Relaxed structures from a DFT study of these cases:
- a Ga vacancy with added 2 H near the interface of Al2SiO5 on GaN(0001)
- a Ga vacancy near the interface of Al2SiO5 on GaN(0001)

They can include metastable forms and reference structures, such as a clean host or a free molecule. Learned potentials proposed many of the starting structures, and made any amorphous part.

A periodic cell (Al30Ga74H6N75O76Si15, charge +4, net moment 1 μB), relaxed in HSE06:
276
Lattice="11.4785 0 0 -0.4415 11.47 0 0.5053 -0.5656 23.5528" pbc="T T T"
N 3.601 0.921 0.05
N 4.983 6.279 0.027
N 0.488 1.664 0.102
N 2.714 3.959 0.112
N 8.09 5.541 0.113
N 10.297 7.834 0.081
N 7.248 8.596 0.091
N 0.998 10.126 0.077
N 9.395 10.868 0.101
Ga 8.47 0.701 0.529
Ga 5.397 1.488 0.492
Ga 3.634 7.529 0.542
Ga 7.59 3.727 0.581
Ga 4.529 4.497 0.571
Ga 1.428 5.294 0.63
Ga 9.893 6.004 0.621
Ga 5.855 9.831 0.573
Ga 2.818 10.555 0.61
Ga 2.264 2.188 0.706
Ga 10.724 2.999 0.7
Ga 6.709 6.818 0.651
Ga 0.593 8.325 0.675
Ga 8.963 9.075 0.728
Ga -0.318 11.376 0.74
N 8.483 0.678 2.514
N 5.408 1.442 2.489
N 5.851 9.889 2.544
N 2.307 2.183 2.638
N 10.708 2.978 2.642
N 7.614 3.724 2.552
N 4.524 4.478 2.564
N 1.435 5.29 2.595
N 9.848 6.033 2.594
N 6.739 6.806 2.649
N 3.617 7.562 2.556
N 0.568 8.328 2.618
N 2.764 10.615 2.583
N 8.973 9.1 2.655
N -0.332 11.375 2.666
Ga 4.927 6.273 3.126
Ga 6.723 0.192 3.175
Ga 3.658 0.92 3.203
Ga 8.931 2.451 3.191
Ga 5.845 3.212 3.164
Ga 2.753 3.988 3.183
Ga 11.164 4.763 3.234
Ga 8.084 5.499 3.158
Ga 1.884 7.056 3.237
Ga 10.289 7.812 3.243
Ga 7.179 8.632 3.163
Ga 4.086 9.341 3.175
Ga 9.369 10.896 3.239
Ga 0.547 1.692 3.265
Ga 1.013 10.108 3.25
N 5.85 3.214 5.143
N 4.94 6.277 5.144
N 7.177 8.631 5.147
N 6.732 0.186 5.154
N 3.644 0.926 5.183
N 0.548 1.69 5.222
N 8.94 2.451 5.168
N 2.742 3.983 5.16
N 11.157 4.759 5.199
N 8.073 5.504 5.167
N 1.875 7.059 5.201
N 10.276 7.821 5.215
N 4.084 9.351 5.162
N 0.995 10.109 5.217
N 9.376 10.889 5.2
Ga 6.729 6.815 5.434
Ga 4.511 4.48 5.718
Ga 11.587 -0.093 5.833
Ga 8.49 0.676 5.807
Ga 5.4 1.44 5.79
Ga 2.317 2.202 5.806
Ga 10.705 2.972 5.796
Ga 7.609 3.712 5.755
Ga 1.45 5.272 5.801
Ga 9.84 6.033 5.782
Ga 3.644 7.573 5.761
Ga 0.566 8.333 5.847
Ga 8.949 9.104 5.792
Ga 5.832 9.884 5.775
Ga 2.759 10.616 5.824
N 6.704 7.089 7.572
N 7.618 3.66 7.746
N 4.461 4.363 7.685
N 3.588 7.641 7.734
N 11.58 -0.094 7.813
N 8.494 0.648 7.791
N 5.382 1.443 7.766
N 2.298 2.192 7.794
N 10.71 2.981 7.771
N 1.464 5.289 7.777
N 9.854 6.033 7.76
N 0.568 8.337 7.831
N 8.97 9.107 7.777
N 5.813 9.919 7.76
N 2.74 10.612 7.812
H 4.718 5.269 8.048
H 4.263 7.002 8.127
Ga 6.706 0.22 8.409
Ga 3.623 0.919 8.414
Ga 0.534 1.687 8.409
Ga 8.984 2.396 8.391
Ga 5.828 3.203 8.377
Ga 2.718 3.969 8.407
Ga 11.216 4.745 8.39
N 6.339 6.297 8.351
Ga 1.887 7.059 8.447
Ga 10.283 7.825 8.419
Ga 7.223 8.874 8.449
Ga 8.327 5.231 8.458
Ga 4.072 9.373 8.451
Ga 0.979 10.131 8.486
Ga 9.399 10.885 8.457
N 5.801 3.26 10.328
N 8.096 5.501 10.316
N 7.135 8.57 10.326
N 6.701 0.195 10.387
N 3.615 0.905 10.395
N 0.499 1.696 10.379
N 8.969 2.479 10.364
N 2.753 4.006 10.368
N 11.194 4.773 10.356
N 1.98 7.058 10.414
N 10.309 7.804 10.368
N 4.092 9.291 10.398
N 9.31 10.854 10.448
N 0.937 10.158 10.503
O 4.949 6.255 10.781
Ga 2.274 2.203 10.911
Ga 7.588 3.712 10.862
Ga 9.869 6.041 10.942
Ga 6.768 6.78 10.895
Ga 8.458 0.713 11.007
Ga 5.356 1.453 10.96
Ga 10.725 3.014 11.021
Ga 1.47 5.296 11.012
Ga 0.601 8.316 10.993
Ga 5.826 9.873 11.01
Ga 11.479 -0.041 11.108
Ga 4.478 4.443 11.102
Ga 8.926 9.028 11.061
Ga 2.76 10.583 11.085
Ga 3.657 7.609 11.243
H 8.888 8.666 12.546
O 7.452 3.772 12.708
O 5.357 1.739 12.839
O 2.186 2.111 12.764
O 9.722 5.615 12.763
O 6.957 6.546 12.761
O 0.941 8.029 12.795
O 5.827 9.765 12.821
O 3.092 10.202 12.819
O 11.002 0.51 12.936
O 8.241 1.113 12.857
O 11.107 3.229 12.916
O 4.105 4.168 12.909
O 1.294 5.476 12.917
O 3.865 7.251 13.168
Al 6.979 2.218 13.448
Al 8.055 5.271 13.417
Al 11.199 4.905 13.508
Al 0.595 1.843 13.582
Al 3.758 2.051 13.678
Al 2.225 6.7 13.92
Al 5.676 7.106 13.902
Al 9.473 0.407 13.978
O 8.175 10.293 14.033
Si 0.365 8.674 14.183
Si 6.541 9.961 14.22
O 0.949 10.169 14.239
Si 2.584 10.572 14.296
O 10.288 8.431 14.442
Si 4.229 4.655 14.458
O 3.256 0.664 14.559
O 5.508 5.574 14.724
O 6.8 8.36 14.705
Al 8.707 8.859 14.957
O 7.109 2.471 15.096
O 4.031 3.147 15.111
O 8.455 5.013 15.053
O 2.973 5.494 15.129
O 1.129 7.54 15.133
O 11.115 5.294 15.247
O 0.731 1.816 15.263
O 5.947 10.929 15.315
O 9.609 0.899 15.582
O 3.195 9.857 15.604
Si 9.681 4.903 16.035
O 8.77 9.391 16.529
Al 1.106 0.797 16.566
Si 6.644 2.518 16.592
Al 0.093 6.807 16.552
O 10.043 3.446 16.69
O 5.279 1.63 16.815
Al 3.574 2.454 16.841
O 0.757 10.557 16.771
Al 6.165 -0.068 16.976
O 1.896 3.52 16.953
Al 2.847 5.1 17.043
O 9.742 6.224 17.009
O 2.755 0.923 17.235
Al 9.463 1.47 17.188
Al 2.821 10.578 17.176
O 6.74 3.915 17.308
O 1.509 6.211 17.435
O 7.562 1.372 17.476
Al 0.251 3.257 17.459
O 11.253 8.201 17.529
O 4.102 3.934 17.746
O 3.928 6.612 17.69
O 11.365 1.442 17.832
O 6.77 6.82 17.826
Si 0.507 9.511 17.985
Si 8.319 9.733 18.004
O 6.712 10.129 17.967
O 4.387 10.794 18.029
O 2.137 9.134 18.182
Al 8.484 6.728 18.343
O 9.435 -0.213 18.372
Al 2.456 7.387 18.463
Al 5.627 4.105 18.648
Si 5.344 6.892 18.551
O 11.325 4.105 18.915
O 8.603 8.426 18.895
O 9.19 2.486 19.021
Al 5.416 9.985 19.231
O 11.399 10.338 19.205
Al 10.875 0.262 19.272
O 8.85 5.232 19.252
O 4.917 8.283 19.277
Al 7.585 1.732 19.447
Si 9.823 4 19.491
O 5.39 5.594 19.584
O 6.244 2.824 19.668
O 7.084 0.158 20.092
O 2.095 6.967 20.053
O 10.734 0.948 20.938
O 10.219 3.69 21.109
O 5.348 9.999 21.072
O 7.838 2.148 21.282
O 1.471 2.568 21.337
O 2.336 4.734 21.333
O 9.386 7.264 21.342
O 1.78 -0.376 21.369
O 4.67 2.703 21.436
O 6.347 7.508 21.379
O 2.924 9.013 21.413
O 8.03 9.82 21.359
Si 6.309 2.988 21.515
O 6.739 4.532 21.529
Al 5.671 5.887 21.541
O 0.299 6.013 21.48
Si 2.417 6.364 21.504
O 4.056 6.674 21.548
O 0.227 8.645 21.476
Si 6.753 10.768 21.503
Al 0.5 4.219 21.593
Al 4.603 8.429 21.584
Al 9.542 2.13 21.687
Al 7.936 8.114 21.736
Al 0.889 1 21.798
Al 3.091 3.226 21.81
Si 10.882 7.301 21.87
Si 1.519 9.579 21.852
H 4.04 0.346 22.584
H 8.523 4.997 22.647
H 9.91 10.228 22.636
N 7.193 -0.35 23.268
N 6.364 2.677 23.41
N 2.317 6.518 23.394
N 9.496 1.923 23.525
N 11.69 4.155 23.523
N 4.636 8.739 23.532

A periodic cell (Al30Ga74H6N75O76Si15, charge +4, net moment 1 μB), relaxed in HSE06:
276
Lattice="11.4785 0 0 -0.4415 11.47 0 0.5053 -0.5656 23.5528" pbc="T T T"
N 3.611 0.923 0.043
N 4.992 6.275 0.022
N 0.495 1.662 0.101
N 2.723 3.956 0.11
N 8.104 5.537 0.094
N 10.302 7.834 0.081
N 7.261 8.595 0.071
N 1.003 10.126 0.076
N 9.401 10.864 0.104
Ga 8.479 0.701 0.53
Ga 5.408 1.487 0.491
Ga 3.648 7.523 0.545
Ga 7.599 3.731 0.583
Ga 4.539 4.494 0.569
Ga 1.434 5.287 0.624
Ga 9.897 6.002 0.624
Ga 6.728 6.816 0.632
Ga 5.876 9.826 0.569
Ga 2.824 10.558 0.597
Ga 2.271 2.186 0.704
Ga 10.73 2.997 0.699
Ga 0.596 8.326 0.67
Ga 8.964 9.071 0.736
Ga -0.314 11.374 0.74
N 8.497 0.679 2.514
N 5.422 1.435 2.486
N 7.624 3.731 2.549
N 5.883 9.881 2.541
N 2.315 2.184 2.637
N 10.717 2.974 2.641
N 4.538 4.472 2.562
N 1.442 5.281 2.591
N 9.855 6.032 2.594
N 6.762 6.801 2.604
N 3.641 7.554 2.588
N 0.576 8.328 2.616
N 2.769 10.623 2.572
N 8.974 9.093 2.663
N -0.325 11.37 2.667
Ga 4.991 6.257 3.122
Ga 4.112 9.368 3.129
Ga 6.742 0.186 3.174
Ga 3.671 0.925 3.198
Ga 8.936 2.456 3.191
Ga 5.862 3.206 3.163
Ga 2.767 3.987 3.18
Ga 11.164 4.761 3.232
Ga 8.082 5.512 3.187
Ga 1.881 7.046 3.204
Ga 10.292 7.808 3.247
Ga 7.185 8.592 3.199
Ga 1.022 10.108 3.245
Ga 9.373 10.889 3.242
Ga 0.554 1.688 3.264
N 5.864 3.205 5.138
N 4.994 6.258 5.138
N 4.108 9.386 5.127
N 6.749 0.181 5.152
N 3.656 0.93 5.18
N 0.557 1.682 5.221
N 8.946 2.454 5.164
N 2.753 3.984 5.161
N 11.169 4.755 5.195
N 8.083 5.51 5.163
N 1.887 7.052 5.2
N 10.294 7.819 5.218
N 7.184 8.594 5.173
N 1.01 10.104 5.219
N 9.384 10.884 5.203
Ga 3.685 7.577 5.479
Ga 4.529 4.468 5.714
Ga 6.758 6.796 5.716
Ga 11.591 -0.099 5.837
Ga 8.505 0.683 5.809
Ga 5.419 1.435 5.788
Ga 2.323 2.201 5.802
Ga 10.709 2.966 5.788
Ga 7.622 3.724 5.767
Ga 1.453 5.26 5.793
Ga 9.845 6.027 5.792
Ga 0.578 8.331 5.837
Ga 8.952 9.098 5.801
Ga 5.869 9.876 5.773
Ga 2.769 10.625 5.808
N 3.825 7.8 7.596
N 4.489 4.328 7.678
N 6.848 6.833 7.692
N 11.58 -0.113 7.818
N 8.513 0.681 7.787
N 5.403 1.415 7.768
N 2.292 2.197 7.792
N 10.707 2.957 7.757
N 7.617 3.723 7.752
N 1.431 5.25 7.779
N 9.857 6.03 7.764
N 0.59 8.335 7.835
N 8.95 9.102 7.781
N 5.875 9.891 7.76
N 2.736 10.637 7.807
H 4.673 5.254 8.039
H 5.947 6.555 8.056
Ga 8.098 5.501 8.327
Ga 6.76 0.201 8.404
Ga 3.628 0.955 8.412
Ga 0.524 1.676 8.407
Ga 8.959 2.46 8.382
Ga 5.861 3.185 8.365
Ga 2.733 3.965 8.41
Ga 11.132 4.711 8.384
N 3.827 6.908 8.354
Ga 10.246 7.827 8.399
Ga 7.19 8.617 8.39
Ga 4.153 9.597 8.507
Ga 0.982 10.136 8.508
Ga 9.373 10.873 8.45
Ga 1.58 6.93 8.6
N 5.802 3.252 10.32
N 8.054 5.531 10.275
N 7.128 8.564 10.329
N 6.703 0.191 10.383
N 3.615 0.903 10.395
N 0.498 1.698 10.378
N 8.964 2.49 10.358
N 2.757 4.011 10.373
N 11.187 4.768 10.353
N 10.306 7.802 10.356
N 4.089 9.3 10.399
N 9.306 10.863 10.442
N 1.934 7.051 10.466
N 0.934 10.158 10.518
Ga 7.593 3.748 10.82
O 4.985 6.248 10.797
Ga 2.273 2.201 10.911
Ga 9.829 6.027 10.897
Ga 8.457 0.728 10.998
Ga 5.364 1.453 10.954
Ga 10.712 3.011 11.019
Ga 6.796 6.798 10.952
Ga 0.56 8.335 11.044
Ga 8.913 9.036 11.039
Ga 5.854 9.869 11.01
Ga 11.466 -0.033 11.107
Ga 4.494 4.436 11.103
Ga 1.454 5.257 11.055
Ga 2.753 10.589 11.107
Ga 3.673 7.589 11.217
H 8.918 8.694 12.533
O 7.445 3.785 12.683
O 9.712 5.614 12.739
O 5.354 1.743 12.833
O 2.183 2.113 12.764
O 6.966 6.561 12.805
O 0.928 8.03 12.826
O 5.814 9.771 12.822
O 3.08 10.184 12.83
O 10.998 0.513 12.936
O 8.238 1.121 12.852
O 11.103 3.232 12.915
O 4.099 4.173 12.909
O 1.282 5.473 12.935
O 3.853 7.249 13.155
Al 6.978 2.235 13.431
Al 8.058 5.267 13.413
Al 11.176 4.909 13.508
Al 0.591 1.846 13.582
Al 3.758 2.053 13.676
Al 2.214 6.709 13.927
Al 5.667 7.11 13.923
Al 9.464 0.411 13.974
O 8.162 10.297 14.034
Si 0.353 8.681 14.212
Si 6.527 9.971 14.222
O 0.939 10.176 14.253
Si 2.577 10.572 14.306
Si 4.216 4.659 14.46
O 10.276 8.434 14.459
O 3.259 0.662 14.553
O 5.49 5.579 14.739
O 6.781 8.374 14.721
O 8.457 5.001 15.048
Al 8.691 8.866 14.964
O 7.095 2.478 15.084
O 4.019 3.149 15.11
O 2.96 5.499 15.131
O 11.107 5.298 15.247
O 1.123 7.546 15.153
O 0.732 1.815 15.263
O 5.935 10.94 15.316
O 9.606 0.902 15.578
O 3.187 9.857 15.613
Si 9.678 4.902 16.037
O 8.768 9.398 16.535
Al 1.1 0.794 16.567
Si 6.64 2.522 16.582
Al 0.086 6.806 16.566
O 10.042 3.445 16.69
O 5.275 1.636 16.814
Al 3.569 2.457 16.842
O 0.748 10.555 16.78
Al 6.158 -0.062 16.978
O 1.893 3.521 16.956
Al 2.843 5.102 17.047
O 9.735 6.223 17.012
O 2.751 0.924 17.233
Al 9.459 1.474 17.184
Al 2.816 10.579 17.186
O 6.739 3.918 17.302
O 1.505 6.21 17.445
O 7.559 1.377 17.468
Al 0.25 3.256 17.461
O 11.247 8.199 17.545
O 4.1 3.937 17.746
O 3.924 6.616 17.691
O 11.362 1.442 17.832
O 6.766 6.822 17.824
Si 0.5 9.511 17.997
Si 8.313 9.738 18.008
O 6.706 10.133 17.965
O 4.382 10.801 18.036
O 2.131 9.136 18.192
Al 8.479 6.729 18.346
O 9.427 -0.208 18.376
Al 2.454 7.389 18.468
Al 5.628 4.107 18.644
Si 5.342 6.896 18.552
O 11.323 4.109 18.914
O 8.593 8.428 18.898
O 9.19 2.487 19.018
Al 5.415 9.992 19.236
O 11.391 10.34 19.213
Al 10.869 0.266 19.274
O 8.846 5.232 19.254
O 4.918 8.287 19.279
Al 7.585 1.732 19.443
Si 9.821 4.001 19.491
O 5.389 5.596 19.582
O 6.246 2.825 19.664
O 7.075 0.158 20.088
O 2.101 6.97 20.059
O 10.737 0.951 20.939
O 10.221 3.691 21.108
O 5.353 9.998 21.078
O 7.841 2.143 21.277
O 1.476 2.567 21.335
O 2.344 4.732 21.335
O 9.397 7.264 21.331
O 8.037 9.826 21.348
O 1.785 -0.375 21.366
O 4.674 2.693 21.435
O 6.354 7.507 21.373
O 2.934 9.017 21.419
Si 6.312 2.985 21.514
O 6.74 4.529 21.524
Al 5.676 5.886 21.539
O 0.311 6.013 21.485
Si 2.423 6.362 21.508
O 0.236 8.643 21.475
Si 6.758 10.769 21.501
Al 0.504 4.218 21.594
O 4.061 6.675 21.551
Al 4.611 8.427 21.586
Al 9.544 2.131 21.688
Al 7.947 8.117 21.722
Al 0.893 0.999 21.797
Al 3.097 3.222 21.808
Si 10.889 7.301 21.87
Si 1.525 9.58 21.851
H 4.052 0.355 22.578
H 8.548 4.988 22.627
H 9.914 10.22 22.64
N 7.203 -0.351 23.266
N 6.373 2.676 23.408
N 2.327 6.516 23.402
N 9.502 1.923 23.524
N 11.696 4.153 23.522
N 4.647 8.735 23.542

A periodic cell (Al30Ga74H6N75O76Si15, charge +3, net moment 2 μB), relaxed in HSE06:
276
Lattice="11.4785 0 0 -0.4415 11.47 0 0.5053 -0.5656 23.5528" pbc="T T T"
N 4.979 6.281 0.016
N 3.598 0.925 0.052
N 0.484 1.667 0.104
N 2.709 3.962 0.114
N 8.088 5.543 0.105
N 10.293 7.836 0.082
N 7.245 8.6 0.084
N 0.995 10.128 0.079
N 9.392 10.871 0.101
Ga 8.468 0.705 0.536
Ga 5.395 1.492 0.498
Ga 7.587 3.734 0.59
Ga 4.526 4.502 0.578
Ga 1.424 5.296 0.639
Ga 9.884 6.007 0.634
Ga 3.633 7.531 0.551
Ga 5.853 9.833 0.578
Ga 2.816 10.558 0.618
Ga 2.261 2.192 0.714
Ga 10.721 3.002 0.709
Ga 6.707 6.82 0.65
Ga 0.589 8.326 0.681
Ga 8.958 9.078 0.733
Ga -0.321 11.378 0.746
N 8.482 0.684 2.514
N 5.406 1.447 2.49
N 5.848 9.895 2.539
N 2.304 2.189 2.643
N 10.705 2.982 2.646
N 7.61 3.734 2.554
N 4.521 4.483 2.561
N 1.429 5.293 2.6
N 9.836 6.036 2.6
N 6.734 6.812 2.625
N 3.614 7.565 2.552
N 0.564 8.329 2.62
N 2.761 10.619 2.585
N 8.971 9.104 2.652
N -0.335 11.379 2.668
Ga 4.933 6.279 3.14
Ga 6.722 0.195 3.182
Ga 3.656 0.924 3.211
Ga 8.925 2.46 3.202
Ga 5.843 3.219 3.175
Ga 2.753 3.995 3.195
Ga 11.154 4.771 3.249
Ga 8.064 5.515 3.188
Ga 1.883 7.06 3.245
Ga 7.174 8.628 3.172
Ga 4.086 9.344 3.181
Ga 9.364 10.898 3.246
Ga 0.544 1.696 3.275
Ga 10.281 7.813 3.255
Ga 1.009 10.11 3.258
N 5.846 3.22 5.146
N 4.931 6.28 5.121
N 7.176 8.651 5.127
N 6.731 0.197 5.152
N 3.642 0.929 5.185
N 0.547 1.694 5.227
N 8.937 2.459 5.171
N 2.74 3.989 5.167
N 11.146 4.767 5.208
N 8.047 5.521 5.178
N 1.872 7.062 5.204
N 10.27 7.821 5.22
N 4.083 9.356 5.16
N 0.992 10.11 5.22
N 9.376 10.895 5.201
Ga 6.705 6.848 5.548
Ga 4.513 4.495 5.731
Ga 11.584 -0.09 5.842
Ga 8.49 0.683 5.816
Ga 5.4 1.447 5.797
Ga 2.318 2.207 5.815
Ga 10.701 2.977 5.807
Ga 7.606 3.723 5.78
Ga 1.441 5.276 5.812
Ga 9.813 6.036 5.81
Ga 3.649 7.572 5.767
Ga 8.941 9.107 5.801
Ga 5.834 9.89 5.783
Ga 2.758 10.617 5.829
Ga 0.56 8.332 5.855
N 6.603 7.185 7.489
N 4.475 4.378 7.694
N 3.595 7.636 7.732
N 11.582 -0.094 7.819
N 8.503 0.65 7.794
N 5.383 1.443 7.769
N 2.306 2.199 7.799
N 10.718 2.977 7.776
N 7.632 3.633 7.758
N 1.451 5.286 7.785
N 9.816 6.022 7.781
N 0.567 8.329 7.836
N 8.969 9.111 7.779
N 5.812 9.948 7.76
N 2.738 10.611 7.814
H 4.808 5.27 8.052
H 4.318 7.02 8.087
N 6.468 6.229 8.297
Ga 6.717 0.222 8.409
Ga 3.628 0.918 8.413
Ga 0.54 1.688 8.41
Ga 8.987 2.407 8.394
Ga 5.84 3.202 8.372
Ga 2.731 3.984 8.405
Ga 11.182 4.753 8.393
Ga 1.899 7.053 8.444
Ga 10.269 7.813 8.414
Ga 7.191 8.801 8.395
Ga 4.085 9.371 8.437
Ga 8.185 5.312 8.454
Ga 0.979 10.124 8.485
Ga 9.392 10.874 8.457
N 5.814 3.25 10.333
N 7.139 8.553 10.303
N 6.709 0.19 10.389
N 3.623 0.901 10.397
N 0.509 1.688 10.383
N 8.983 2.461 10.372
N 2.763 4 10.371
N 11.206 4.763 10.363
N 8.125 5.472 10.37
N 1.986 7.052 10.414
N 10.317 7.795 10.37
N 4.098 9.287 10.392
N 0.946 10.151 10.506
N 9.317 10.843 10.453
O 4.955 6.243 10.793
Ga 2.283 2.198 10.908
Ga 7.607 3.7 10.865
Ga 9.875 6.027 10.94
Ga 6.782 6.755 10.86
Ga 8.465 0.703 11.005
Ga 5.367 1.446 10.959
Ga 10.732 3.007 11.018
Ga 1.478 5.289 11.006
Ga 0.605 8.308 10.987
Ga 8.918 9.011 11.043
Ga 5.843 9.857 10.987
Ga 11.484 -0.05 11.103
Ga 4.492 4.434 11.096
Ga 2.771 10.576 11.079
Ga 3.671 7.599 11.225
H 8.874 8.658 12.536
O 7.464 3.761 12.718
O 5.364 1.732 12.844
O 2.191 2.108 12.766
O 9.746 5.625 12.778
O 6.96 6.542 12.754
O 0.96 8.032 12.798
O 5.834 9.77 12.807
O 3.101 10.222 12.822
O 11.011 0.504 12.941
O 8.245 1.105 12.861
O 11.115 3.226 12.922
O 4.111 4.154 12.912
O 1.306 5.475 12.917
O 3.87 7.252 13.165
Al 6.986 2.213 13.448
Al 8.07 5.274 13.395
Al 11.213 4.903 13.507
Al 0.601 1.84 13.58
Al 3.765 2.059 13.672
Al 2.231 6.707 13.908
Al 5.683 7.099 13.884
Al 9.479 0.403 13.973
O 8.179 10.291 14.03
Si 0.376 8.677 14.181
Si 6.544 9.959 14.206
O 0.958 10.173 14.243
Si 2.591 10.585 14.297
O 10.299 8.437 14.442
Si 4.23 4.657 14.456
O 3.259 0.677 14.57
O 5.503 5.579 14.728
O 6.803 8.358 14.695
Al 8.708 8.851 14.94
O 8.453 5.02 15.042
O 7.112 2.46 15.1
O 4.034 3.149 15.116
O 2.97 5.494 15.127
O 1.135 7.541 15.134
O 0.727 1.817 15.266
O 11.121 5.29 15.252
O 5.95 10.921 15.309
O 9.611 0.886 15.582
O 3.2 9.867 15.607
Si 9.677 4.903 16.024
Al 0.096 6.802 16.544
O 8.768 9.375 16.52
Al 1.104 0.791 16.564
Si 6.64 2.512 16.591
O 10.033 3.441 16.676
O 5.276 1.624 16.813
Al 3.571 2.451 16.834
O 0.754 10.552 16.772
O 1.894 3.518 16.943
Al 6.163 -0.075 16.967
Al 2.845 5.097 17.034
O 9.74 6.22 17.005
O 2.75 0.921 17.241
Al 9.458 1.465 17.182
Al 2.821 10.578 17.179
O 6.733 3.909 17.309
Al 0.246 3.251 17.435
O 1.509 6.207 17.434
O 7.558 1.367 17.477
O 11.256 8.193 17.53
O 4.095 3.929 17.748
O 3.926 6.609 17.689
O 11.361 1.438 17.828
O 6.77 6.814 17.824
Si 0.506 9.506 17.986
Si 8.32 9.726 17.992
O 6.713 10.125 17.96
O 4.388 10.794 18.03
O 2.137 9.131 18.183
Al 8.485 6.722 18.337
O 9.435 -0.221 18.364
Si 5.344 6.889 18.548
Al 2.454 7.382 18.463
Al 5.619 4.101 18.648
O 11.32 4.1 18.893
O 8.604 8.421 18.888
O 9.187 2.482 19.014
O 8.851 5.228 19.249
Al 5.421 9.985 19.23
O 11.397 10.334 19.203
Al 10.872 0.26 19.269
O 4.921 8.284 19.268
Al 7.581 1.731 19.446
Si 9.825 3.995 19.481
O 5.386 5.593 19.581
O 6.238 2.819 19.668
O 7.08 0.156 20.088
O 2.088 6.967 20.054
O 10.731 0.948 20.936
O 10.223 3.686 21.1
O 5.346 9.999 21.07
O 7.837 2.148 21.278
O 1.468 2.57 21.34
O 2.332 4.735 21.334
O 9.383 7.269 21.339
O 1.773 -0.375 21.369
O 4.665 2.708 21.435
O 6.344 7.509 21.375
O 2.92 9.018 21.41
O 8.026 9.821 21.352
Si 6.306 2.99 21.519
O 6.737 4.533 21.521
Al 5.668 5.889 21.547
O 0.29 6.011 21.478
Si 2.416 6.366 21.506
O 4.053 6.678 21.54
O 0.226 8.643 21.477
Si 6.75 10.769 21.504
Al 0.496 4.222 21.605
Al 4.599 8.433 21.59
Al 9.54 2.131 21.689
Al 7.933 8.116 21.737
Al 0.884 1.001 21.802
Al 3.086 3.229 21.816
Si 10.877 7.301 21.874
Si 1.516 9.58 21.855
H 4.037 0.35 22.587
H 8.527 4.997 22.639
H 9.907 10.232 22.636
N 7.19 -0.345 23.265
N 6.362 2.681 23.407
N 2.314 6.52 23.392
N 9.493 1.928 23.525
N 11.685 4.159 23.528
N 4.632 8.742 23.531
